r2SCAN-D4//PBE0-D3(BJ) run on gas-phase reaction BiH2Et → BiH2 + Et (remark: not checked against measurements) finished: bond dissociation enthalpy at 298 K = 170.1 kJ/mol
r2SCAN-D4//PBE0-D3(BJ) run on the gas-phase reaction Zn(vinyl)2 → Zn(vinyl) + vinyl (remark: not checked against measurements) finished: bond dissociation enthalpy at 298 K = 318.6 kJ/mol
ωB97M(2)//PBE0-D3(BJ) run on gas-phase reaction HfCl3(Me-amd) → HfCl2(Me-amd) + Cl, Me-amd: N,N'-dimethylacetamidinato (remark: not checked against measurements) finished: bond dissociation enthalpy at 298 K = 503.1 kJ/mol
PBE0-D3(BJ) run on gas-phase reaction SeH(iPr) → SeH + iPr finished: bond dissociation enthalpy at 298 K = 247.8 kJ/mol, reaction entropy change at 298 K, 1 bar = 159 J/(mol K)
ωB97M(2)//PBE0-D3(BJ) run on gas-phase reaction GeCl3(dmae) → GeCl3 + dmae, dmae: 2-dimethylaminoethoxo (remark: not checked against measurements) finished: bond dissociation enthalpy at 298 K = 384.2 kJ/mol
ωB97M(2)//PBE0-D3(BJ) run on the gas-phase reaction TaCl4I → TaCl4 + I finished: bond dissociation enthalpy at 298 K = 210.4 kJ/mol
r2SCAN-D4//PBE0-D3(BJ) run on gas-phase reaction TaF5(PH3) → TaF5 + PH3 (remark: not checked against measurements) finished: bond dissociation enthalpy at 298 K = 54.2 kJ/mol
PBE0-D3(BJ) run on gas-phase reaction Si(iPr)4 → Si(iPr)3 + iPr finished: bond dissociation enthalpy at 298 K = 322.1 kJ/mol, reaction entropy change at 298 K, 1 bar = 228 J/(mol K)
PBE0-D3(BJ) run on gas-phase reaction AsH2(SiH3) → AsH2 + SiH3 finished: bond dissociation enthalpy at 298 K = 268.7 kJ/mol, reaction entropy change at 298 K, 1 bar = 149 J/(mol K)
ωB97M-V//PBE0-D3(BJ) run on gas-phase reaction InCl2(acac) → InCl(acac) + Cl, acac: acetylacetonato (remark: not checked against measurements) finished: bond dissociation enthalpy at 298 K = 392.1 kJ/mol, ΔG_rxn at 298 K and 1 bar = 350 kJ/mol, ΔG_rxn at 500 K and 1 bar = 319 kJ/mol, ΔG_rxn at 700 K and 1 bar = 289 kJ/mol
r2SCAN-D4//PBE0-D3(BJ) run on gas-phase reaction SeCl(NiPr2) → SeCl + NiPr2 (remark: not checked against measurements) finished: bond dissociation enthalpy at 298 K = 214.1 kJ/mol
ωB97M-V//PBE0-D3(BJ) in PySCF run on gas-phase reaction GaH2(nPr) → GaH2 + nPr (remark: not checked against measurements) finished: bond dissociation enthalpy at 298 K = 300.9 kJ/mol
ωB97M(2)//PBE0-D3(BJ) run on gas-phase reaction ZnH(OtBu) → ZnH + OtBu (remark: not checked against measurements) finished: bond dissociation enthalpy at 298 K = 383.6 kJ/mol
PBE0-D3(BJ) run on the gas-phase reaction InH2(NMe2) → InH2 + NMe2 (remark: not checked against measurements) finished: bond dissociation enthalpy at 298 K = 253.0 kJ/mol, reaction entropy change at 298 K, 1 bar = 175 J/(mol K)
ωB97M(2)//PBE0-D3(BJ) run on the gas-phase reaction VOCl3 → VCl3 + O (remark: not checked against measurements) finished: bond dissociation enthalpy at 298 K = 615.1 kJ/mol
CCSD(T)//PBE0-D3(BJ) run on gas-phase reaction AlEt3(SMe2) → AlEt3 + Me2S finished: bond dissociation enthalpy at 298 K = 74.8 kJ/mol